DFT results

Ar solute atom at the Σ9 (114) symmetric tilt grain boundary about the [1-10] axis in body-centred cubic Mo, Mo substitutional site, 2.1 Å off the boundary plane, 1 solute/0.84 nm² | DFT-r2SCAN (remark: this method missed its lab check) | segregation energy relative to a substitutional site in bulk Mo (negative = favorable segregation): -2.30 eV